First-principles data

With PBEsol0, we obtain for B2AsN (space group P-4m2) an energy of mixing from BN and BAs in the F-43m structure of 767.4 meV/atom.